Formula, Symmetry, Case, Functional, Remark, Result
Mg2Zn2S3Se, P3m1, +2% uniaxial strain along [11-20], r²SCAN, -, "energy relative to the unstrained cell 1.848 meV/atom; uniaxial stress, positive in tension 1.336 GPa"
monoclinic V₄Ni, C2/m, -1.5% (001) biaxial strain, PET-OMat-S (machine-learned potential), -, "energy relative to the unstrained cell 3.610 meV/atom; mean in-plane stress, positive in tension -2.959 GPa"
tetragonal perovskite lead(II) titanate, -, "+2% strain along the [100] axis, no transverse cell relaxation", PBEsol, -, "energy relative to the unstrained cell 3.593 meV/atom; uniaxial stress, positive in tension 4.401 GPa"
monoclinic FePtNi₁₀, C2/m, -2.4% [010] uniaxial strain, EAM (force field), -, "energy relative to the unstrained cell 2.071 meV/atom; uniaxial stress, positive in tension -2.366 GPa"
monoclinic Tl₃TeBr, C2/m, -1.5% (100) biaxial strain, PBEsol, -, "energy relative to the unstrained cell 1.025 meV/atom; mean in-plane stress, positive in tension -0.337 GPa"
rhombohedral LuAgSSe, R3̄m, "+3% biaxial strain in (112̄0), no Poisson relaxation", r²SCAN, -, "energy relative to the unstrained cell 17.50 meV/atom; mean in-plane stress, positive in tension 3.864 GPa"
trigonal CsLiGeF₆, P312, -3% (0001) biaxial strain, r²SCAN+rVV10, -, "energy relative to the unstrained cell 5.609 meV/atom; mean in-plane stress, positive in tension -1.947 GPa"
orthorhombic Cu₂HgSnSe₂Te₂, Fmm2, -1% [010] uniaxial strain, SevenNet-0 (machine-learned potential), -, "energy relative to the unstrained cell 0.248 meV/atom; uniaxial stress, positive in tension -0.282 GPa"
monoclinic barium aluminum oxide, C2, -3.6% [001] uniaxial strain, SCAN+rVV10, doubtful, "energy relative to the unstrained cell 11.07 meV/atom; uniaxial stress, positive in tension -4.373 GPa"
hexagonal lanthanum indium oxide, P6₃/mmc, +2.4% (0001) biaxial strain, PET-OMat-S (machine-learned potential), -, "energy relative to the unstrained cell 8.633 meV/atom; mean in-plane stress, positive in tension 3.483 GPa"
InAuNiSn, P3m1, "+1.5% biaxial strain in the (11-20) plane, other dimensions held", r²SCAN+rVV10, doubtful, energy relative to the unstrained cell 6.551 meV/atom
germanium-III, -, -1.5% (001) biaxial strain, GFN1-xTB (tight binding), -, "energy relative to the unstrained cell 4.659 meV/atom; mean in-plane stress, positive in tension -2.267 GPa"